Simulation summary

At the HSE06 level, missing O atom with 2 H atoms added, near the boundary of amorphous Hf0.5Zr0.5O2 on amorphous SiO2 (1.2 Å from interface 1 on the amorphous Hf0.5Zr0.5O2 side) (remark: one site in one model; the passivant doesn't stay bonded at the defect; its depth differs with its charge; this method missed its lab check) shows an isotropic Hf-177 hyperfine coupling constant of the atom with the largest spin density, charge state +3 of -18.2 MHz. According to HSE06, interstitial H near the HfO2/GaN(0001) interface (interface 2: HfO2 on the (000-1) N-terminated face of GaN, site 0.1 Å into the GaN, bonded to 1 N at q = +1, to 3 Hf at q = -1) (remark: one site in one model; the H stays a proton, with its electrons on the stack's own atoms; this method missed its lab check) has an isotropic Hf-177 hyperfine coupling constant of the atom with the largest spin density, charge state 0 of 137.0 MHz. According to HSE06, missing O atom with 2 H atoms added, near the boundary of amorphous HfO2 on amorphous SiO2 (2.7 Å from interface 1 on the amorphous HfO2 side) (remark: one site in one model; this method missed its lab check) has an isotropic Hf-177 hyperfine coupling constant of the atom with the largest spin density, charge state -1 of 20.9 MHz. At the HSE06 level, an O vacancy near the interface of HfO2/SiO2 on Si(001) (model 2) (3.1 Å deep in a-HfO2, measured from interface 3, the 2nd SiO2/HfO2 interface, 3-fold Hf-coordinated site) (remark: one site in one model; this method missed its lab check) shows an isotropic Hf-177 hyperfine coupling constant of the atom with the largest spin density, charge state +1 of 316.9 MHz.